Simulation summary

ZrFe3Co2 in No. 44 by HSE06 (remark: doubtful: the cell and its end members may not have kept one structure) -> alloy formation enthalpy from the F-43m parent compounds ZrCo5 and ZrFe5 -105.7 meV per atom